{"compound": "trigonal AlGaN3Sc", "space_group": "P3m1, #156", "method": "MACE-MPA-0+D3(BJ) (machine-learned potential)", "elastic constant C44 [GPa]": 106.6, "νH": 0.278, "longitudinal wave velocity of the polycrystalline aggregate [km s⁻¹]": 8.747, "polycrystalline shear wave velocity [km s⁻¹]": 4.851, "θD from elastic constants [K]": 754.4}
{"compound": "LiHTe", "space_group": "Pmc21", "system": "+2.25% biaxial strain in the (100) plane", "method": "HSE06@PBE", "calculated minimum direct energy gap [eV]": 2.755}
{"compound": "orthorhombic ordered Ga0.5Al0.5P0.625As0.375", "space_group": "Pmm2, #25", "method": "r²SCAN", "heat of formation [eV/atom]": -0.59}
{"compound": "orthorhombic FeLiMgO3", "space_group": "Imm2, #44", "method": "rSCAN", "net magnetic moment μ [μB/atom]": 0.00}
{"compound": "gamma-TiAl", "space_group": "P4/mmm", "method": "PBEsol", "bulk modulus B [GPa]": 120, "observed": "TiAl (γ, P4/mmm): bulk modulus 111 GPa"}
{"compound": "tetragonal CoHfSi2Ta", "space_group": "I-4m2, #119", "method": "LDA", "remark": "doubtful", "atomic volume [Å3/atom]": 14.9}
{"compound": "trigonal Hf2S6Se4Sn3", "space_group": "P3m1, #156", "system": "at 1 GPa", "method": "r2SCAN+D3(BJ)", "CBM effective mass [m0]": 0.53}
{"compound": "monoclinic MnPt2Se6", "space_group": "C2/m, #12", "system": "spins alternating (110) planes", "method": "HSE06", "maximum site-projected spin moment [μ_B]": 3.727}